- Fe5Si3C [P63/mcm]: DFT-PBEsol ρ_calc 6.80 g/cm³, electronic density of states at the Fermi level N(EF) 0.67 per eV per atom